DFT results

rhombohedral LaAlO3 in R-3c, vacancy of O, in its lowest form at each charge by DFT (r2SCAN) (remark: rough, as the host's stress is far from linear; not checked against measurements) -> pressure coefficient of the transition level's height above the valence band (+1/0) -3 meV/GPa, pressure coefficient of the transition level's depth below the conduction band (+1/0) -2 meV/GPa
AlIr in Pm-3m, interstitial O atom (O_i), most stable site, O next to 2 Al and 2 Ir, O taken from H2O with release of H2 by DFT (r2SCAN) (remark: not checked against measurements; the real crystal is probably full of vacancies, unlike this ideal one) -> solution energy (without zero-point energy) 3.56 eV, solution energy (with zero-point energy) 3.36 eV
AlCo in Pm-3m, B trapped at a vacancy of Al, B next to 8 Co and 6 Al by DFT (r2SCAN) (remark: not checked against measurements; run without spin, though r2SCAN would give the crystal moments) -> binding energy of interstitial B to the vacancy (positive if they attract, without zero-point energy) 4.44 eV, binding energy of interstitial B to the vacancy (positive if they attract, with zero-point energy) 4.55 eV
dissociative electron attachment to gas-phase RhClBr yielding Cl⁻ and RhBr by PBE0-D3(BJ)//ωB97X-D3(BJ) (remark: not checked against measurements) -> thermochemical threshold energy at 0 K -0.37 eV
gas-phase dissociative ionization e⁻ + Se(OH)(OEt) → Se(OH)⁺ + OEt + 2 e⁻ by B2GP-PLYP-D3(BJ)//ωB97X-D3(BJ) (remark: not checked against measurements; a structure keeps a stray imaginary mode) -> thermochemical threshold energy at 0 K 11.50 eV
TiHF2 → TiHF + F (gas phase) by r²SCAN-D4//ωB97X-D3(BJ) (remark: not checked against measurements) -> bond dissociation energy at 0 K 6.46 eV
Cu(110) slab, initially bare, with N surface coverage of 11.2 atoms per square nanometre, 0.72 nm² cell by r²SCAN+rVV10 (remark: a rebuilt layer, which a real surface needn't reach) -> number of broken back bonds in the cell 20
amorphous oxide of In and Ga in the atomic ratio 2:1, O atom (bonded to 1 In and 2 Ga at 1.83 to 2.12 Å), defect-free, quenched sample 2 by DFT (r2SCAN) (remark: such values missed their lab check; a learned potential made the glass) -> quadrupole coupling C_Q of ¹⁷O 5.79 MHz, field-gradient asymmetry η 0.43